amorphous InGaZnO4 with 6.9 OH per nm², band of the O-H stretch of OH bonded to Ga (one mode per cell) at the reacting site before the step O-H* + O-ZnEt* → (O)2Zn* + C2H6 (earlier: ZnEt2 binds at O-H and loses Et as C2H6), 1.2 nm² cell / rev-vdW-DF2 (remark: not checked against measurements; one small patch, and a learned potential made the glass) / infrared band strength per cell for out-of-plane polarisation 2.9 km/mol
OH-terminated α-cristobalite SiO₂(101) with 4.9 single Si-OH groups per nm², band of the Si-O stretch of OH bonded to Si (mixed with the bend of OH bonded to Si; motion of the slab's own bonds; the higher in wavenumber of 2 such; 2 modes per cell) at the reacting site after the step O-Ru(C5H5)* + H2O + H2O → O-Ru(OH)* + CpH + H2O (earlier: RuCp2 binds at O-H and loses Cp as CpH), lateral cell size 1.6 nm² / rev-vdW-DF2 (remark: not checked against measurements; the product may have lower forms) / infrared band strength per cell for out-of-plane polarisation 74 km/mol
β-Si3N4(0001) with 6.0 NH2 and 6.0 NH per nm², band of the antisymmetric deformation of CH3 bonded to C (mixed with the scissor of CH2 bonded to C and N; 2 modes per cell) at the reacting site after the step N-Hf(NH2)(NEtMe)2* + NH3 → N-Hf(NH2)2(NEtMe)* + HNEtMe (earlier: Hf(NEtMe)4 binds at N-H and loses NEtMe as HNEtMe, then NH3 replaces the grafted group's NEtMe with NH2, releasing HNEtMe), 1.5 nm² cell / PBEsol (remark: not checked against measurements; the product may have lower forms) / infrared band strength per cell for out-of-plane polarisation 4.7 km/mol
hydroxylated monoclinic HfO2(-111), with 2.3 terminal OH and 2.3 bridging OH per nm², band of the torsion of OH bonded to Hf (mixed with the Hf-O stretch of OH bonded to Hf; motion of the slab's own bonds; 3 modes per cell) at the reacting site before the step O-H* + HfI4 → O-HfI3* + HI, 1.3 nm² cell / r2SCAN+rVV10 (remark: not checked against measurements; less sure, as it couples to atoms that were held) / infrared band strength per cell for out-of-plane polarisation 43 km/mol
Si(001)-2×1 surface without adsorbates, band of the Si-O stretch of OH bonded to Si (mixed with the motion of the slab's own bonds; bend of OH bonded to Si; one mode per cell) at the reacting site after the step H2O(g) → OH* + H* (at the two atoms of one dimer (bare Si and bare Ge)), lateral cell size 2.4 nm² / PBEsol (remark: not checked against measurements; the product may have lower forms; rough, from few k-points) / absolute IR intensity A per cell (E ∥ surface, both directions summed) 100 km/mol